{"compound": "cubic BP (boron phosphide)", "space_group": "F-43m", "system": "cleavage on the (100) plane, interlayer spacing 1.13 Å at the cut, P termination on one face and B on the other", "method": "PBEsol on rescaled r2SCAN geometries", "remark": "not checked against measurements", "rigid-block cohesive strength estimated at the separation of maximum traction in r2SCAN [GPa]": 66.5}